Calculated properties

Crystal; Symmetry; System; Method; Remark; ⁹¹Zr anisotropic hyperfine coupling constant b (A∥ = a + 2b) [MHz]
HfZrO₄ (hafnium zirconate); #7; Sc_Hf-La_Zr associate, polar orthorhombic phase, Hf and Zr in alternate (001) planes, charge -1, spin 1/2, about C1 symmetry, nucleus: Zr with 7 O at 2.03 to 2.28 Å, 2.09 Å from the atom with the most spin; r2SCAN on HSE06 geometries; "this charge is never the stable one; the isotropic part lacks core polarization; in a test radical the isotropic part was over 25% off the all-electron value"; -0.56
monoclinic zirconium oxide; -; Hf_Zr-C_O associate, charge +3, spin 1/2, on the O site with 3 Zr at a mean 2.09 Å, about C1 symmetry, nucleus: Zr with 7 O at 2.09 to 2.23 Å, 2.92 Å from the atom with the most spin; PBEsol on HSE06 geometries; the isotropic part lacks core polarization; -2.17
monoclinic hafnium dioxide; -; V_O-Zr_Hf associate, charge +1, spin 1/2, on the O site with 3 Hf at a mean 2.08 Å, about C1 symmetry, nucleus: Zr with 6 O at 2.03 to 2.24 Å, part of the defect and with the most spin; hybrid DFT (HSE06); the isotropic part lacks core polarization; -14.6
ZrSiO4; I41/amd; interstitial H next to interstitial H, charge -1, spin 1/2, about C1 symmetry, nucleus: Zr with 8 O at 2.19 to 2.33 Å and 1 H at 2.31 Å, with the most spin; DD-PBE0 on HSE06 geometries; "hardly checked against measurements for such a metal; this charge is never the stable one; the orbital term is left out, and may be large; the isotropic part lacks core polarization"; 22.5